Within DFT-r2SCAN, Ga1 Ta1 Ti1 Zn1 (I-4m2) (in the unit cell of ZrTiZnGa) is found to have a ρλ perpendicular to the c-axis of 9.597 10⁻¹⁶ Ω m² and a bulk resistivity × MFP, c direction of 26.36 10⁻¹⁶ Ω m². Within rSCAN, ScSe (P-6m2) is found to have a ρλ perpendicular to the c-axis of 9.553 10⁻¹⁶ Ω m² and a bulk resistivity × MFP, c direction of 13.40 10⁻¹⁶ Ω m². Ag1 La1 Sr1 Y1 (P4mm) was studied in DFT-r2SCAN, where its ρλ perpendicular to the c-axis equals 17.13 10⁻¹⁶ Ω m² and its bulk resistivity × MFP, c direction equals 37.27 10⁻¹⁶ Ω m². Within DFT-PBEsol, La3 Zn1 (P4/mmm) is found to have a ρλ perpendicular to the c-axis of 10.74 10⁻¹⁶ Ω m² and a bulk resistivity × MFP, c direction of 14.54 10⁻¹⁶ Ω m².